First-principles data

DFT (r2SCAN) run on monoclinic Cr₃Se₄, neutral vacancy on the Cr sublattice (VCr), site 2a at 0 0 0, Cr-rich finished: formation energy = 0.62 eV
DFT (r2SCAN) run on (111) Heusler Co₂TiGe surface, top layer a half-occupied layer of Ti, then Co finished: moment within spheres of topmost atoms (Co) = 1.20 μB
r²SCAN+rVV10 run on SrSbTe₂F [P4/nmm, tetragonal] finished: exfoliation energy = 28.8 meV/Å², exfoliation energy = 53 meV/atom, layer work function = 4.87 eV, layer thickness between outermost nuclei = 12.30 Å, layer strain when freed = -0.3 %
r²SCAN+U run on (FeₓGa₁₋ₓ)₂O₃ (x = 0.375) [R3̄c, rhombohedral], chemically disordered alloy finished: mean nearest neighbour distances (Fe–O) = 2.03 Å, mean nearest neighbour distances (Ga–O) = 2.00 Å
r²SCAN+rVV10 run on Hf(HPO4)2·H2O [P21/c], self-trapped electron finished: trapping energy = 0.97 eV, level below conduction band = 2.17 eV, distortion energy = 1.20 eV, hopping barrier = 0.31 eV
hybrid DFT (HSE06) run on LaRhO3 [Pnma], (100) surface, ending in 2 O over La, from the bulk band edges finished: electron affinity = 3.14 eV
r²SCAN+rVV10 run on HfS₃ [Cmcm, orthorhombic] finished: exfoliation energy = 17.6 meV/Å², exfoliation energy = 40 meV/atom, exfoliation energy from a better stacking = 20.9 meV/Å²
PBE0 run on monoclinic HfO2 [P21/c], Ta on Hf's site next to interstitial N (remark: Ta_Hf–N_i can rearrange into a lower defect; N_i can rearrange into a lower defect) finished: binding energy (positive if they attract) (Ta_Hf(+1) + N_i(+3) → Ta_Hf–N_i(+4)) = -0.15 eV, binding energy (positive if they attract) (Ta_Hf(+1) + N_i(+2) → Ta_Hf–N_i(+3)) = -0.37 eV, binding energy (positive if they attract) (Ta_Hf(+1) + N_i(+1) → Ta_Hf–N_i(+2)) = -0.17 eV, binding energy (positive if they attract) (Ta_Hf(+1) + N_i(-1) → Ta_Hf–N_i(0)) = 0.55 eV